1. La2Ni4P3 in I-4m2, (100) surface, 3.9 Å film: PBEsol+DMFT largest lasting moment of a d shell in the paramagnet 0.153 μB, largest instantaneous moment of a d shell 1.016 μB, mass enhancement of the quasiparticles 1.225
2. Mg₅Zn₇Ge₆O₂₄ in P1, triclinic: rigid-ion Morse (force field) volume 13.4 Å³ per atom
3. SrAg₂Al₂ in Cmme, orthorhombic, cadmium incorporated on the aluminum sublattice (Cd_Al) (4-fold site), 1-in-12 replacement: DFT-HSE06 density of states within about 0.4 eV of the Fermi level 0.410 states/eV per atom
4. Ag9Cu in C2/m, (110) surface, 11.2 Å film: DFT-HSE06 work function 4.03 eV
5. AgCu3 in P4/mmm, (110) surface, 7.6 Å film: DFT-r2SCAN work function 4.45 eV
6. YPdZnGe2 in I-4m2, Li substituting for Pd, 1 in 5: DFT-HSE06 substitution energy 0.96 eV
7. AgCd2InS4 in Cm, Bi substituting for S (next to 1 Ag, 1 Cd and 2 In), 1 in 16: DFT-PBEsol substitution energy 2.01 eV
8. YC in C2/m, monoclinic, (010)-oriented surface, film 8.7 angstroms in thickness: vdW-DF-cx work function 2.59 eV
9. α-Mg₂C₃, rhenium incorporated on the magnesium sublattice (Re_Mg), dopant: Re, 12.5%: DFT (LDA) calculated gap between filled and empty levels 0.000 eV
10. TaIr in Pmma, orthorhombic, (001)-oriented surface, film 9.6 angstroms in thickness: HSE12s calculated band gap 0.00 eV
11. orthorhombic LaYO₃ in Pnma, orthorhombic: DFT-HSE06 calculated widest gap near the Fermi level 6.304 eV, calculated gap between filled and empty levels 6.304 eV
12. TaNb3Ru4 in I4/mmm: DFT-r2SCAN formation energy -0.27 eV per atom